Task: estimate the DFT-r2SCAN result for Ti₂Ir₃Pt₃ (#47).
Answer: electronic density of states at the Fermi level N(EF) 0.43 per eV per atom